First-principles data

When monoclinic AlGaIn₂AsP₃ (Cm, monoclinic) is calculated with GFN1-xTB (tight binding), the bulk modulus is 68 GPa.

We ran PBE+D3(BJ) on the (001) facet of alpha-Sn (13.1 Å film, hydrogen-capped) and found that its electron affinity is 4.1 eV.